First-principles data

formula & space group & system & method & result \\
\hline
Co4NiSi10 & C2/m, monoclinic & - & PET-OMat-S (machine-learned potential) & Hill-averaged shear modulus GH 63.49 GPa; Young's modulus (Voigt–Reuss–Hill average) 168.8 GPa; Poisson's ratio νH in the Hill approximation 0.329; polycrystalline longitudinal elastic wave velocity vl 7.087 km/s; transverse sound velocity vt of the polycrystalline aggregate 3.578 km/s; Debye temperature from elastic constants 510.0 K \\
ordered Si0.5Ge0.5 & F-43m, cubic & at the lattice parameters of SiSn & optB88-vdW & Hill-averaged shear modulus GH 33.48 GPa; Young's modulus (Voigt–Reuss–Hill average) 57.27 GPa; single-crystal elastic constant C11 56.23 GPa; single-crystal elastic constant C12 -5.91 GPa; single-crystal elastic constant C44 35.20 GPa; Poisson's ratio νH in the Hill approximation -0.145 \\
TiWSi4 & Amm2, orthorhombic & - & SevenNet-0 (machine-learned potential) & Hill-averaged shear modulus GH 48.27 GPa; Young's modulus (Voigt–Reuss–Hill average) 132.5 GPa \\
ordered AlP0.5As0.5 & R3m, rhombohedral & - & PET-OMat-S (machine-learned potential) & Hill-averaged shear modulus GH 42.73 GPa; Young's modulus (Voigt–Reuss–Hill average) 107.4 GPa; single-crystal elastic constant C11 138.1 GPa; single-crystal elastic constant C12 45.57 GPa; single-crystal elastic constant C13 36.98 GPa; single-crystal elastic constant C33 147.8 GPa \\